[DFT (r2SCAN)] ReNiIr in Ama2, no. 40: incompressibility = 347 GPa
[r2SCAN+U] GdW2O7(OH) in Pc: volume per atom = 12.7 A^3/atom